Within BEEF-vdW, on RPBE's structures, the (10-10) face of millerite (nickel sulphide) in R3m (slab: large) is found to have a BEEF-vdW sulfur adsorption energy E<sub>ads</sub> of 0.35 eV.
Within BEEF-vdW, on RPBE's structures, the (100) face of SnAg<sub>3</sub> in Amm2 (slab: large) is found to have a BEEF-vdW sulfur adsorption energy E<sub>ads</sub> of -0.38 eV.